Calculated properties

- triclinic Ta3VO10 [P1]: HSE06 maximum phonon frequency at Γ (simulation cell) 989.9 cm-1, ΔE_mix vs. C2/c Ta2O5 and C2/c V2O5 20.01 meV atom⁻¹
- tetragonal HfTaSi [P4/nmm]: optB88-vdW calculated VBM–CBM gap 0.00 eV